DFT results

formula & case & theory & remark & saturation coverage, until sites run out or further molecules gain over 0.6 eV less than the first [molecules per nm²] \\
\hline
methyl-terminated amorphous SiO2 with residual OH (2.8 Si-CH3 and 1.4 OH per nm²), a model of SiOCH & inhibitor layer of trichloro(propyl)silane (bound by Si(nPr)Cl3 + H* → SiC3H7Cl2* + HCl), 1.45 nm² surface unit cell & r2SCAN+rVV10 & this method missed its lab check on layers' densities and losses; another form might fill its gaps; one patch of a glass that a learned potential made; the slab may have a lower form; this layer may not form & 0.7 \\